DFT results

We ran revPBE on rutile TiO₂ (+1% [001] uniaxial strain) and found that its energy relative to the unstrained cell is 1.188 meV/atom and its uniaxial stress, positive in tension is 3.499 GPa. When PtS₂ [P3̄m1] ((0001)-plane biaxial strain: -1%) is calculated with DFT-LDA, the energy relative to the unstrained cell is 2.922 meV/atom and the mean in-plane stress, positive in tension is -2.837 GPa. We ran MACE-MPA-0 (machine-learned potential) on Ti₂SiGe₃ [C222] ((001)-plane biaxial strain: +1%) and found that its energy relative to the unstrained cell is 2.524 meV/atom and its mean in-plane stress, positive in tension is 2.536 GPa. When Si₂GeSn [Pmm2] ((001)-plane biaxial strain: +3%) is calculated with GGA-PBEsol, the energy relative to the unstrained cell is 15.05 meV/atom and the mean in-plane stress, positive in tension is 3.264 GPa. We ran PET-OMAD-S+D3(BJ) (machine-learned potential) on Ag₂TaNbO₆ [R3] (+2% (112̄0) biaxial strain, out-of-plane dimension fixed) and found that its energy relative to the unstrained cell is 10.62 meV/atom and its mean in-plane stress, positive in tension is 6.811 GPa. We ran PET-OMat-S (machine-learned potential) on MnNi₄Co₅ [P3m1] (-1.5% [11̄00] uniaxial strain) and found that its energy relative to the unstrained cell is 1.947 meV/atom and its uniaxial stress, positive in tension is -3.848 GPa. When FePdCo₂ [I4/mmm] ((001)-plane biaxial strain: -2.4%) is calculated with EAM (force field), the energy relative to the unstrained cell is 5.806 meV/atom and the mean in-plane stress, positive in tension is -3.414 GPa. We ran DFT-LDA on GaAlAsSb [R3m] ((0001)-plane biaxial strain: +0.8%) and found that its energy relative to the unstrained cell is 1.209 meV/atom and its mean in-plane stress, positive in tension is 1.029 GPa. We ran PET-MAD-S 1.6 (machine-learned potential) on In2GaAl2Sb5 [Cm] (-3% biaxial strain in the (001) plane) and found that its energy relative to the unstrained cell is 13.83 meV/atom and its mean in-plane stress, positive in tension is -2.432 GPa. When InGaAlP3 [Imm2] (+1.5% biaxial strain in the (001) plane) is calculated with MACE-MPA-0 (machine-learned potential), the energy relative to the unstrained cell is 3.400 meV/atom and the mean in-plane stress, positive in tension is 1.578 GPa. When MgCdCo₄O₈ [F4̄3m] ((110)-plane biaxial strain: -0.75%) is calculated with GGA-PBE, the energy relative to the unstrained cell is 1.149 meV/atom and the mean in-plane stress, positive in tension is -2.176 GPa. We ran GGA-PBEsol on Cs2Tl2BrCl5 [I4mm] (-3.6% uniaxial strain along [100]) and found that its energy relative to the unstrained cell is 1.944 meV/atom and its uniaxial stress, positive in tension is -0.433 GPa. When Mg₂ZnO₃ [Immm] ((010)-plane biaxial strain: -2%) is calculated with PET-MAD-S 1.6 (machine-learned potential), the energy relative to the unstrained cell is 7.709 meV/atom and the mean in-plane stress, positive in tension is -6.905 GPa. We ran r2SCAN meta-GGA on alpha-CaF₂ (+0.75% [110] uniaxial strain) and found that its energy relative to the unstrained cell is 0.142 meV/atom and its uniaxial stress, positive in tension is 0.770 GPa. We ran PET-OMat-S (machine-learned potential) on ε-Ag₃Sn [Pmmn] (+2.25% [100] uniaxial strain) and found that its energy relative to the unstrained cell is 1.396 meV/atom and its uniaxial stress, positive in tension is 0.971 GPa. We ran PET-OMat-S+D3(BJ) (machine-learned potential) on RbNa₅S₆ [Amm2] ((010)-plane biaxial strain: +1.5%) and found that its energy relative to the unstrained cell is 1.520 meV/atom and its mean in-plane stress, positive in tension is 0.648 GPa.